DFT results

The mixed-type threading dislocation with Burgers vector a+c in InN (P63mc) (Burgers vector 1/3⟨11-23⟩, line along [0001], glide plane (1-100), core structure: 5/7 ring, dipole array with cores 21 Å apart) was studied in r2SCAN (remark: not checked against measurements), where its elastic energy prefactor Kb²/(4π) of the dislocation line equals 1.353 eV/Å and its ΔV/L of the dislocation equals -3.6 Å³/Å.
The 90° Shockley partial dislocation in ZnS (F-43m) (slip vector 1/6⟨112⟩ on (111), dislocation line ∥ ⟨110⟩, minimum-energy core of those found, 18 Å between the two cores of the dipole) was studied in r2SCAN (remark: not checked against measurements), where its elastic energy prefactor Kb²/(4π) of the dislocation line equals 0.125 eV/Å and its dislocation excess volume per unit length (average of S and Zn cores) equals 1.5 Å³/Å.
Within r2SCAN, the full 60° dislocation in ZnTe (F-43m) (slip vector 1/2⟨110⟩ on (111), dislocation line ∥ ⟨110⟩, minimum-energy core of those found, 20 Å between the two cores of the dipole) (remark: not checked against measurements) is found to have an elastic energy prefactor Kb²/(4π) of the dislocation line of 0.302 eV/Å and a dislocation excess volume per unit length (average of Te and Zn cores) of 2.9 Å³/Å.
Within r2SCAN, the 90° Shockley partial dislocation in AlAs (F-43m) (Burgers vector 1/6⟨112⟩, line along ⟨110⟩, glide plane (111), core structure: glide set, with the single-period reconstruction, dipole array with cores 20 Å apart) (remark: not checked against measurements) is found to have an elastic energy prefactor Kb²/(4π) of the dislocation line of 0.161 eV/Å and a dislocation excess volume per unit length (average of Al and As cores) of -0.2 Å³/Å.
The vacancy Frank partial in AlSb (F-43m) ((111) stacking fault bounded by 1/3⟨111⟩ partials running along ⟨110⟩, minimum-energy core found, arrayed dipoles with a core-to-core spacing of 18 Å) was studied in r2SCAN (remark: not checked against measurements), where its elastic energy prefactor Kb²/(4π) of the dislocation line equals 0.286 eV/Å and its dislocation excess volume per unit length (average of Al and Sb cores) equals 2.7 Å³/Å.
The 1/2⟨110⟩ dislocation with an angle of 60° between its Burgers vector and line direction in Al (Fm-3m) (Burgers vector b = 1/2⟨110⟩, line direction ξ = ⟨110⟩, glide on (111), dipole supercell, d_core–core = 24 Å) was studied in PBEsol (remark: not checked against measurements; the shear moduli aren't converged), where its elastic energy prefactor Kb²/(4π) of the dislocation line equals 0.177 eV/Å.